[DFT-r2SCAN] Cs16Rb8La8H4OF42 [P1], (011) surface: surface formation energy = 0.26 J m⁻²
[DFT-r2SCAN] Ca2ZnHfO5 [Pnma]: E_form = -3.07 eV/atom
[DFT-r2SCAN] Ga3Pt2Ge [No. 224]: modulus of elasticity in shear = 20 GPa, Young's modulus E = 57 GPa
[DFT-r2SCAN] Fe7Sn [Im-3m]: E_form = 0.08 eV/atom
[DFT-HSE06] Y3PON4 [No. 140]: theoretical Eg = 2.69 eV
[DFT-r2SCAN] Mn7Ni5Al4 [P-43m], (100) surface: surface formation energy = 1.82 J m⁻²
[DFT-r2SCAN] AgY15Ba32O48F16 [No. 8]: cell volume per atom = 18.6 Å^3/atom
[DD-r²SCANH] Si3C3H4 [No. 20]: theoretical Eg = 4.87 eV
[DFT-r2SCAN] YRbCs2H6(110) [No. 225]: IP = 4.68 eV
[the study of adsorption in the RPA (on RPBE's orbitals and r²SCAN's structures)] chalcopyrite BeGeP2(110), sites: 1: E_ads^RPA(CO) = -0.46 eV
[r²SCAN+rVV10] ScLuSb2 [No. 166]: theoretical Eg = 0.00 eV
[DFT-r2SCAN] Ni2SbTe(10-11) [No. 187], slab: large: adsorption energy E_ads of F at the r2SCAN level = -0.02 eV